Simulation summary

In2GaP2As (Cm)
functional: r2SCAN
polycrystalline longitudinal sound velocity: 4.947 km/s
transverse sound velocity v_t of the polycrystalline aggregate: 2.783 km/s
Debye characteristic temperature from elastic data: 316.8 K

Mn4Co3Pt (P4/mmm)
functional: PBEsol
polycrystalline longitudinal sound velocity: 5.845 km/s
transverse sound velocity v_t of the polycrystalline aggregate: 3.191 km/s
Debye characteristic temperature from elastic data: 463.2 K

half-Heusler TiCoAs (F-43m)
functional: PET-OMat-S (machine-learned potential)
polycrystalline longitudinal sound velocity: 6.199 km/s
transverse sound velocity v_t of the polycrystalline aggregate: 3.439 km/s
Debye characteristic temperature from elastic data: 465.6 K

MnScSb2 (P-3m1)
functional: PBEsol
polycrystalline longitudinal sound velocity: 4.389 km/s
transverse sound velocity v_t of the polycrystalline aggregate: 2.498 km/s
Debye characteristic temperature from elastic data: 296.8 K

AlMo3 (Fm-3m)
functional: PET-OMat-S (machine-learned potential)
polycrystalline longitudinal sound velocity: 5.829 km/s
transverse sound velocity v_t of the polycrystalline aggregate: 2.548 km/s
Debye characteristic temperature from elastic data: 343.5 K

Ba6ZrO8 (Fm-3m)
functional: SevenNet-l3i5 (machine-learned potential)
polycrystalline longitudinal sound velocity: 4.821 km/s
transverse sound velocity v_t of the polycrystalline aggregate: 2.723 km/s
Debye characteristic temperature from elastic data: 323.5 K

Ba3GeO (Pm-3m)
functional: LDA
polycrystalline longitudinal sound velocity: 3.849 km/s
transverse sound velocity v_t of the polycrystalline aggregate: 2.238 km/s
Debye characteristic temperature from elastic data: 240.5 K

Ga2AlAs3 (C222)
functional: r2SCAN
polycrystalline longitudinal sound velocity: 5.353 km/s
transverse sound velocity v_t of the polycrystalline aggregate: 3.139 km/s
Debye characteristic temperature from elastic data: 365.3 K